Simulation summary

According to r2SCAN meta-GGA, B on Si's site next to P on Si's site in 3C-SiC [F-43m] (3C polytype, charge 0, Cs symmetry, local vibrational mode: the highest of 4, mostly of atoms other than the defect's P and B, in a phonon gap) has a kinetic energy fraction of the mode localized on the larger contributor of the 2 C neighbors at 1.83 Å from the defect P of 0.31, a kinetic energy fraction of the mode localized on the smaller contributor of the 2 C neighbors at 1.83 Å from the defect P of 0.31 and a kinetic energy distribution (KED) fraction for one carbon atom 1.84 Å from the defect's phosphorus of 0.15.
At the r2SCAN meta-GGA level, polar orthorhombic (Pca21) ZrO2 with Sn on 6.25% of the cation sites ((001) film at +2% biaxial strain, one quasi-random Zr30Sn2O64 cell) (remark: not checked against measurements) shows an εr^S (static, mean) of 28.1, a low-frequency dielectric constant along the growth direction at constant strain of 30.6, a mean optical dielectric constant of 4.97, a κ along the long axis a (static, fixed strain) of 21.0, a static dielectric constant along b at fixed strain of 32.6 and an ε33^S (static, polar axis c) of 30.6.
At the r²SCAN ΔSCF on r²SCAN+rVV10 geometries level, a C atom (in C6H14O2Ti; bonded to 3 H and C; one of 4 alike) of the adsorbed product of the step O-H* + O-Ti(OiPr)3* → (O)2Ti(OiPr)2* + iPrOH (earlier: Ti(OiPr)4 binds at O-H and loses OiPr as iPrOH) on InGaZnO₄ (amorphous, 6.9 surface OH per nm²) (adsorbed at a surface density of 0.86 × 10¹⁴ per cm²) (remark: its lab check passed, but had no case like this; one small patch, and a learned potential made the glass; the surface is metastable, as it has a lower form; the product may have lower forms) shows a C 1s BE (vs. E_vac of the adsorbate-free surface, one-point calibration to experiment) of 289.73 eV.
According to r2SCAN meta-GGA, the Mg-F pair (Mg_Si–Fᵢ) in α-quartz silicon dioxide [P3₂21] (most stable geometry for each charge state) (remark: not checked against measurements) has a relaxation volume in charge state -2 with the Fermi level at the valence band maximum of 22.4 Å³ and a charge-state -2 relaxation volume, Fermi level pinned to the conduction band edge of -7.4 Å³.
At the ωB97M-V/SMD//B3LYP-D4 level, the reaction between H₂O and Ga(OH)₂(NHGaF(OH)(H₂O))(H₂O) in water yielding Ga(OH)₂(NH₂)(H₂O) and GaF(OH)₂(H₂O) (un-ionized molecules at 1 M in pure water, without explicit solvation) (remark: checked against only a few measurements) shows a Gibbs free energy change for the reaction at 25 °C of -4.9 kJ mol⁻¹ and a change in electronic energy on reaction of 19.8 kJ mol⁻¹.
According to ωB97X-D3(BJ), the vapor-phase ligand redistribution HfI₄ + Al(N(CH₃)₂)3 → Hf(N(CH₃)₂)I3 + Al(N(CH₃)₂)2I has a molar reaction entropy ΔrS at T = 298 K and p = 1 bar of 37.9 J/(mol K) and a ZPE contribution to the enthalpy of reaction of 0.4 kJ mol⁻¹.
At the r²SCAN ΔSCF on r²SCAN+rVV10 geometries level, a surface Si atom (bonded to H and 2 Si, and to Ni of the adsorbate; 0.3 Å above the adsorbate-free surface's top heavy atom) beside the adsorbed product of the step Si-H* + NiCp2 → Si-Ni(C5H5)* + CpH on H/Si(100)-(2×1) (1 ML, one H per dimer atom) (adsorbed at a surface density of 0.85 × 10¹⁴ per cm²) (remark: its lab check passed, but had no case like this; the product may have lower forms) shows a Si 2p3/2 BE (vs. E_vac of the adsorbate-free surface, one-point calibration to experiment) of 104.19 eV, a Si 2p3/2 binding energy shift relative to the substrate peak of 0.34 eV, a Si 2p3/2 initial-state shift vs. the substrate line of 0.16 eV and a screening component of the substrate-referenced silicon 2p3/2 binding-energy shift of 0.18 eV.
According to r2SCAN meta-GGA, an O vacancy with one H 2.2 Å away (charge 0; as H on metal; the missing O was bonded to 2 In and 1 Ga; the metals nearest to the vacant site are Ga at 1.7 Å, In at 2.0 Å, In at 2.4 Å, Ga at 3.4 Å and Zn at 3.5 Å) in In-Ga-Zn oxide (amorphous, 3:1:2 metal atomic ratio) (remark: not checked against measurements; a learned potential made the glass; this form is never the stable one in HSE06) has an rms width of the whole ESR spectrum from In, Ga and H hyperfine coupling of 98.9 mT, an rms EPR linewidth ΔB_rms (whole pattern, In, Ga and H hyperfine structure, top-contributing nucleus left out) of 38.6 mT and a spin PR (fraction of the ~170-atom supercell) of 0.037.
According to r2SCAN meta-GGA, a silicon dangling bond back-bonded to three carbon atoms near the interface of SiO₂ with the (11̄00) face of 4H-SiC (0.2 Å into the 4H-SiC from interface 1, total charge 0, reaction: Si• + H2O → Si-OH + H) (remark: one path at one site in one model; the products have a lower arrangement; only H's modes are counted; not checked against measurements) has a ΔE_ZPE‡ (forward, H) of -0.232 eV, a ZPE correction to Ea,fwd with D in place of H of -0.164 eV, a ΔZPE‡_rev (H) of -0.019 eV, a zero-point contribution to the barrier of the back reaction with deuterium of -0.013 eV, a zero-point energy contribution to ΔE of reaction, with hydrogen of -0.213 eV and a ΔE_ZPE (reaction, D) of -0.151 eV.
According to DD-PBE0 on r²SCAN geometries, tantalum interstitial in amorphous SiO₂ (total charge 0, sample mean over the set of cells) (remark: not checked against measurements; a learned potential made the glass; a lower path may be missing) has a migration barrier over 10 Å from the lowest-energy site of 3.94 eV.
At the rev-vdW-DF2 level, Ir(CH₂CHCH₂)/IrSi(011) (b < a < c setting, Si-terminated) with 2.5 Cl/nm² preadsorbed (slab cell with a surface area of 1.57 nm²) shows a sum of net atomic Bader charges over the adsorbate of -0.39 e, an adsorbate-induced work function change of -0.36 eV and a wavenumber of the stiffest harmonic adsorbate mode of 3120 cm-1.
According to a mean-field microkinetic model on RPBE//rev-vdW-DF2 (worse than guessing on published processes), thermal ALD of CoSi2 on Co/Si-terminated CoSi2(110) from Co(iPr-dad)2, then SiH4 (doses: 10 Pa for 2 s then 100 Pa for 10 s, with 5 s purges, iPr-dad: 1,4-diisopropyl-1,4-diazabutadiene) (remark: this model missed its lab check; the model has no sink for the precursor's carbon, so any that stays limits growth; no growth of CoSi2; that may be false, as this functional puts deposition too far uphill; not yet steady) has a net Co deposition per ALD cycle at 100 °C of 0.00 atoms/nm² and a net Si deposition per ALD cycle at 100 °C of 0.0081 atoms/nm².
At the ωB97X-D3(BJ) level, the transition state of the gas-phase ligand exchange NbH3Cp2 + AlCl3 → NbH2Cp2Cl + AlHCl2 (S = 0 pathway) shows a magnitude of ν_imag of 233 cm-1, a Nb–Al distance for the extra bond between the two reactants of 3.50 Å, an order of the additional niobium-aluminum bond between the two reacting species from Mayer analysis of 0.15 and a net Hirshfeld charge on the first reactant moiety of 0.45 e.
At the PBE0-D3(BJ)/SMD//B3LYP-D4 level, Br₂ oxidation of the Si–H bond in Si(OSiH₃)₃-H in water (cluster model of native oxide on Si) (3 additional explicit water molecules, 1 M etchant, single-step oxidation) (remark: this method missed its lab check; the change with temperature is unreliable) shows a common logarithm of the transition-state theory (TST) rate per bond per second in 1 molar etchant at 80 °C of 2.4.
According to HSE06 hybrid DFT, In on Sn's site next to In on Sn's site in rutile SnO2 [P42/mnm] (charge 0, spin 1, about Cs symmetry, nucleus: Sn with 6 O at 2.05 to 2.08 Å, 7.4 Å from the atom with the most spin, mean of 2 alike) has a Voronoi spin population of the atom of 0.000 electrons and an integrated d spin density inside the atomic PAW sphere of 0.001 electrons.
According to DD-PBE0 on HSE06 geometries, the Ga-S pair (GaGe–SGe) in Ge (germanium) (at the measured lattice, charge 0, spin 1/2, about C3v symmetry, nucleus: Ge with 3 Ge at 2.45 to 2.46 Å and 1 S at 2.48 Å, with the most spin, mean of 3 alike) (remark: the cell is far too small for this state; sensitive to the k-mesh) has a Voronoi spin population of the atom of 0.087 electrons.
At the LAK on r²SCAN geometries level, P-doped SnO₂ (P42/mnm, 2.08% of Sn sites substituted, 5.7×10²⁰ cm⁻³) (periodic dopants in charge state q = 0, undoped lattice parameters from r2SCAN, w/o SOC) (remark: not checked against measurements) shows an electron Fermi energy (EF − Ec) with the donors replaced by host atoms and their electrons compensated by jellium of 0.862 eV.
According to ωB97M-V/SMD//B3LYP-D4, the first activated complex formed when an aqueous OH⁻ ion breaks the silicon–oxygen bond of the SiO₂ model compound SiF₃-OSi(OH)₃ (4 further explicit waters, etchant at 1 mol/L, associative path; at this point: Si-O forms) (remark: the vibrations don't confirm a saddle) has a Wiberg bond index of the Si–O bond to the leaving group of 0.81, an IAO atomic charge at the Si centre of 2.11 e, an IAO charge on the leaving O of -1.02 e and a Si-O Wiberg bond order (forming bond) of 0.09.
According to r²SCAN molecular dynamics, the recoil ejection of Al from the surface of bare AlN(101̄0) surface (PKA: Al, 3 Al-N bonds to the surface, depth 0.21 Å below the highest atom, polar angle 25° from the outward normal, random unblocked azimuth, 0.93 nm² cell, 0 K) (remark: not checked against measurements; a weaker kick sends it skimming sideways, and might free it in the end; from the kinematics of one elastic head-on hit from behind, so not a sputtering threshold) has a binary-collision lower limit on the He ion energy needed for the threshold recoil of 33.6 eV, a binary-collision lower limit on the Ne ion energy needed for the threshold recoil of 15.5 eV, a binary-collision lower limit on the Ar ion energy needed for the threshold recoil of 15.7 eV, a binary-collision lower limit on the Kr ion energy needed for the threshold recoil of 20.5 eV, a binary-collision lower limit on the Xe ion energy needed for the threshold recoil of 26.8 eV and a minimum incident electron energy to transfer the threshold recoil energy of 161 keV.
According to G0W0@ωB97X-D3(BJ)//ωB97X-D3(BJ), gaseous Al(OH2) (name: aquaaluminium) (remark: not checked against measurements; a structure keeps a stray imaginary mode) has an EB of occupied level 1 (numbered from the HOMO, degenerate levels grouped) of 5.2 eV, an EB of occupied level 2 (numbered from the HOMO, degenerate levels grouped) of 8.7 eV, an EB of occupied level 3 (numbered from the HOMO, degenerate levels grouped) of 9.7 eV, an EB of occupied level 4 (numbered from the HOMO, degenerate levels grouped) of 14.3 eV, an EB of occupied level 5 (numbered from the HOMO, degenerate levels grouped) of 17.2 eV and an EB of occupied level 6 (numbered from the HOMO, degenerate levels grouped) of 20.7 eV.
According to rev-vdW-DF2, CH₂CHCH₂* → CH₂CHCH* + H* on Si-precovered Co/Si-terminated CoSi(100) (13.7 Si/nm²) (slab cell with a surface area of 1.17 nm²) (remark: this method missed its lab check on clean surfaces' barriers; the surface itself rearranges; the layer rearranges into a higher form than its reference, and a lower one may exist) has a TS energy shift, covered minus clean surface, gas-referenced of 0.40 eV.
According to r2SCAN meta-GGA, Ru vacancy diffusion in RuAl (ruthenium aluminide) [Pm3̄m] (matrix self-diffusion) (remark: not checked against measurements; activation energies built on it missed their lab check) has a 3D migration barrier of 2.08 eV.
According to r²SCAN with HSE06 band edges, Sc incorporated on the Si sublattice (ScSi) in zircon-type ZrSiO₄ (chemical potentials referenced to the elemental phases) (remark: not converged with the cell's size; not checked against measurements) has a formation energy ΔEf with the Fermi level at the center of the bandgap of 1.19 eV and a preferred defect charge q with the electron chemical potential at mid-gap of -1 e.
At the r2SCAN meta-GGA level, H_i at the P core of the full 60° dislocation in InP (indium(III) phosphide) [F4̄3m] (Burgers vector 1/2⟨110⟩, line along ⟨110⟩, glide plane (111), core structure: glide set, with a 5/7 ring and a single period, one defect per 16.7 Å of line) (remark: this method missed its lab check in Si; includes the potential of a charged line, which depends on the cell) shows a binding energy to the dislocation (positive = attractive) at a Fermi level 0.53 eV above the VBM of 1.48 eV and a binding energy to the dislocation (positive = attractive) at a Fermi level 0.89 eV above the VBM of 1.48 eV.